First-principles data

(110)-oriented NaBa2RuO6 surface [Fm-3m], 5.8 Å thick layer by PBEsol => density of states N(E) averaged over approximately EF ± 0.2 eV 0.346 states/eV per atom, near-EF spin polarization 57.18 %, largest local spin magnetic moment μ_spin 0.452 μB
Ti5MoCu2 [I4/mmm], (100) surface, 11.1 Å film by WC => density of states N(E) averaged over approximately EF ± 0.2 eV 1.503 states/eV per atom
NpS [Fm-3m], (001) surface, 8.1 Å film by PBEsol+SOC => density of states N(E) averaged over approximately EF ± 0.2 eV 2.682 states/eV per atom, largest local spin magnetic moment μ_spin 3.385 μB, maximum absolute site-resolved orbital moment m_orb 3.329 μB
Y2Pt2Sn [P4/mbm], (100) surface, 7.6 Å film by PBEsol => density of states N(E) averaged over approximately EF ± 0.2 eV 0.611 states/eV per atom